1. pristine α-Al2O3(1-102), surface Al atom (bonded to 6 O; 1.7 Å below the surface's top heavy atom; one of 10 alike): HSE06 ΔSCF on r2SCAN+rVV10 geometries Al 2p3/2 relative binding energy (substrate line set to zero) 0.21 eV
2. (101) surface of α-cristobalite SiO2 with a single-silanol density of 4.9 nm⁻², Al atom (bonded to O and 2 C, and to O of the surface) of intact adsorbed AlMe2(OiPr), surface coverage 0.61 nm⁻²: HSE06 ΔSCF on r2SCAN+rVV10 geometries (remark: not checked against measurements) shift in aluminum 2p3/2 binding energy from that of aluminum bonded to O and 2 C in dimethylaluminium isopropoxide vapour -0.59 eV
3. Ru(0001), with a quarter layer of O in hcp hollows (2×2), Al atom (bonded to 3 N, and to O of the surface) of intact adsorbed Al(NMe2)3, coverage 0.99 per nm²: r2SCAN ΔSCF on r2SCAN+rVV10 geometries (remark: not checked against measurements) core-level Al 2p3/2 binding-energy shift (relative to Al bonded to 3 N in gaseous Al(NMe2)3, after adding the adsorbate-free surface's work function) -0.45 eV, initial-state part of the Al 2p3/2 shift (relative to Al bonded to 3 N in gaseous Al(NMe2)3, after adding the adsorbate-free surface's work function) 1.45 eV, final-state (screening) part of the Al 2p3/2 shift (relative to Al bonded to 3 N in gaseous Al(NMe2)3, after adding the adsorbate-free surface's work function) -1.90 eV
4. OH/H-terminated Si(100)-(2×1) (one of each per dimer, all OH on the same side of the dimer row), Al atom (bonded to 3 C, and to O of the surface) of intact adsorbed AlEt3, surface coverage 0.85 nm⁻²: r2SCAN ΔSCF on r2SCAN+rVV10 geometries (remark: not checked against measurements) ΔBE(Al 2p3/2) relative to Al bound to 3 C in TEAl vapor -2.40 eV, initial-state part of the Al 2p3/2 shift (relative to Al bonded to 3 C in gaseous AlEt3) -1.01 eV, final-state (screening) part of the Al 2p3/2 shift (relative to Al bonded to 3 C in gaseous AlEt3) -1.39 eV
5. clean RuAl(110) surface, surface Al atom (bonded to 6 Ru and 4 Al, and to C of the adsorbate; level with the adsorbate-free surface's top heavy atom) beside intact adsorbed CH2, surface coverage 1.00 nm⁻²: PBEsol ΔSCF on r2SCAN+rVV10 geometries (remark: its lab check passed, but had no case like this) Al 2p3/2 relative binding energy (substrate line set to zero) 0.58 eV
6. clean NiAl(110) surface, surface Al atom (bonded to 6 Ni and 4 Al, and to Cl of the adsorbate; 0.1 Å above the adsorbate-free surface's top heavy atom; one of 3 alike) beside reacted GeCl4 (split into Cl3Ge (on Al and Ni) and Cl (on Al and Ni)), surface coverage 1.08 nm⁻²: RPBE ΔSCF on r2SCAN+rVV10 geometries (remark: its lab check passed, but had no case like this; other products may be lower) Al 2p3/2 relative binding energy (substrate line set to zero) 0.39 eV
7. O-covered Ir(111) (0.25 ML, fcc sites, 2×2), Al atom (in CH3Al; bonded to C, and to O and 2 Ir of the surface) of reacted AlHMe2 (split into CH3Al (on Ir and O), H (on Ir) and CH3 (on O)), surface coverage 0.98 nm⁻²: r2SCAN ΔSCF on r2SCAN+rVV10 geometries (remark: not checked against measurements; other products may be lower) core-level Al 2p3/2 binding-energy shift (relative to Al bonded to H and 2 C in gaseous AlHMe2, after adding the adsorbate-free surface's work function) -1.50 eV, initial-state part of the Al 2p3/2 shift (relative to Al bonded to H and 2 C in gaseous AlHMe2, after adding the adsorbate-free surface's work function) 1.47 eV, final-state (screening) part of the Al 2p3/2 shift (relative to Al bonded to H and 2 C in gaseous AlHMe2, after adding the adsorbate-free surface's work function) -2.97 eV
8. AlN(10-10) surface with every topmost Al capped by one NH2 and every topmost N by one H, Al atom (in CH5AlN; bonded to N and C, and to 2 N of the surface) of the adsorbed product of the step N-AlMe2* + NH3 → N-AlMe(NH2)* + CH4 (earlier: AlMe3 monomer binds at N-H and loses Me as CH4), surface coverage 1.08 nm⁻²: r2SCAN ΔSCF on r2SCAN+rVV10 geometries (remark: not checked against measurements; the product may have lower forms) XPS chemical shift of Al 2p3/2 with respect to Al bound to 3 C in gaseous trimethylaluminium -2.00 eV, initial-state part of the Al 2p3/2 shift (relative to Al bonded to 3 C in gaseous AlMe3) -0.58 eV, final-state (screening) part of the Al 2p3/2 shift (relative to Al bonded to 3 C in gaseous AlMe3) -1.42 eV